DFT results

Within HSE06, a Mo substitutional on vanadium (Mo_V) in Pd6VTa (space group P4/mmm) (1 of 4 replaced) is found to have an electronic density of states near the Fermi level (within about 0.4 eV) of 0.248 states/eV per atom, a total spin magnetic moment of the cell of 9.998 μ_B and a largest atomic spin magnetic moment of 2.487 μ_B.